Simulation summary

compound	space group	case	method	remark	result
CoCu3	Pmm2	-	rSCAN	doubtful: it includes the strain energy of another functional's geometry	formation energy per atom 0.13 eV atom⁻¹
LiRhPtBi	F-43m	at 3 GPa	DFT (PBEsol)	-	a 6.344 Å; crystallographic density D_x 13.37 g/cc; ⟨d_NN⟩ 2.747 Å; shortest Li nearest-neighbour distance 2.747 Å; d_max from Li to its first coordination shell 2.747 Å; relative volume change -2.172 %
Pd8Ge3Si5	Cm	-	r2SCAN meta-GGA	doubtful: it includes the strain energy of another functional's geometry	formation energy per atom -0.47 eV atom⁻¹
In2GaSbAs2	P3m1	+1.6% uniaxial strain along [0001]	r2SCAN+D3(BJ)	-	D(E) averaged from about 0.2 eV below to about 0.2 eV above E_F 0.059 states/eV per atom
MgCo3Ge2O8	P-3m1	-	PBE+U	-	V/N 11.4 Å³/atom
cubic perovskite CaSnO3	Pm-3m	-	PW91	without LO-TO splitting	highest phonon wavenumber at q = 0 (without LO–TO splitting) 713 cm^-1
Al4MgZnO8	F-43m	-2% biaxial strain in the (111) plane	rigid-ion Morse (force field)	-	ΔE vs. the undeformed cell 10.30 meV atom⁻¹; average in-plane stress (tensile positive) -9.028 GPa
Hf5C2N3	R-3m	-	vdW-DF-C09	-	D(E) averaged from about 0.2 eV below to about 0.2 eV above E_F 0.221 states/eV per atom
In3NPAs	P3m1	-	revPBE	-	θ_D from elastic constants 251.1 K
RuCoNi2Si8	P2/m	+1.2% biaxial strain in the (001) plane	PET-OMat-S (machine-learned potential)	-	V/N 13.8 Å³/atom
Sr2ZrSnO6	Pmm2	on the lattice of Ca2ZrSnO6	HSE06@PBE	-	calculated minimum vertical band gap 4.988 eV
Cd2MgSe3	P3m1	+4.5% uniaxial strain along [1-100]	DFT (PBEsol)	-	V/N 27.7 Å³/atom
InGa5Te6	-	two-dimensional (2D) nanosheet, +2.4% biaxial strain in its plane	r2SCAN+D3(BJ)	-	valence band maximum below the vacuum level 5.44 eV
ordered Mo0.5W0.5Te2	P-6m2	-	rev-vdW-DF2	-	calculated energy gap 0.74 eV
MnVO3	R-3	-	PBEsol+U	doubtful	D(E) averaged from about 0.2 eV below to about 0.2 eV above E_F 0.524 states/eV per atom; DOS spin polarization near E_F -99.97 %
Cd2PI	R3m	+0.75% biaxial strain in the (0001) plane	DFT (PBEsol)	-	strain along the (0001) plane normal -0.473 %